Calculated properties

[r²SCAN] HfAu2Zn [P4/mmm, tetragonal]: heat of formation = -0.4 eV/atom
[r²SCAN] Ta2PtAg3 [R-3m]: minimum optical phonon frequency ω_min at the Γ point (imaginary modes negative) = -55.20 cm-1
[HISS] Be4Zn2S3Se3 [P3m1, trigonal]: theoretical energy gap = 3.6 eV
[AM05] delafossite copper aluminum oxide [R-3m, rhombohedral] (remark: doubtful: it includes the strain energy of another functional's geometry): heat of formation = -2.1 eV/atom
[SOGGA] Ta4GaAlC2 [P-6m2, hexagonal]: average volume per atom = 14 Å^3/atom
[PBEsol] ZrRhAs [F-43m, cubic]: average volume per atom = 18 Å^3/atom
[TASK] Re3S3SeTe2 [Cm, monoclinic]: theoretical energy gap = 0.2 eV
[PBEsol] Mn6N [P-31m, trigonal], +1.6% (0001) biaxial strain: electronic density of states near the Fermi level (within about 0.2 eV) = 1.077 states/eV per atom, energy relative to the unstrained structure = 8.194 meV per atom, average in-plane stress (tensile positive) = 8.123 GPa